First-principles data

compound, space group, case, method, remark, result
CsMgTlF4, "I4mm, tetragonal", -, PET-MAD-S 1.6 (machine-learned potential), -, bulk modulus 37 GPa
VFe2Ni, R-3m, on the lattice of MnFe2Ni, r2SCAN, doubtful, mean distance to the nearest neighbour 2.517 Å; mean distance from the V site to its 12 nearest neighbours 2.626 Å